Simulation summary

orthorhombic K2CuCl3 (space group Pnma); r2SCAN+rVV10; total magnetic moment per atom: 0.0 μ_B/atom
trigonal Li3MgPd2Ge2 (space group P3m1); DFT (r2SCAN); total magnetic moment per atom: 0.0 μ_B/atom
cubic PaTiTc2 (space group Fm-3m); DFT (r2SCAN); total magnetic moment per atom: 0.0 μ_B/atom
cubic Tl2Sr2O3 (space group I2_13); DFT (r2SCAN); total magnetic moment per atom: 0.0 μ_B/atom
orthorhombic La2Al3Ge4 (space group Cmce); DFT (r2SCAN); total magnetic moment per atom: 0.0 μ_B/atom
rhombohedral Rh2Cu2Sb (space group R-3m); r2SCAN+rVV10; total magnetic moment per atom: 0.0 μ_B/atom
CaZrHg6 (space group Fm-3m); DFT (PBEsol); total magnetic moment per atom: 0.0 μ_B/atom
tetragonal Au2Tl2Br (space group I4/mmm); r2SCAN+rVV10; total magnetic moment per atom: 0.0 μ_B/atom